Simulation summary

HSE06 on r2SCAN+rVV10 geometries gives a freestanding HfO2 membrane with (100) faces and 2 cation layers, derived from the polar oIII polymorph (Pca2_1) (uncapped clean surfaces, c-axis polar) (remark: not checked against measurements; the film left that phase as it relaxed, and what it became depends on the search) an excess energy per surface area (mean of both faces, relative to the crystal) of 1.296 J/m², an energy relative to the bulk monoclinic (P21/c) phase of 1094.4 meV per cation and a magnitude of the difference between its faces' vacuum levels of 0.00 eV.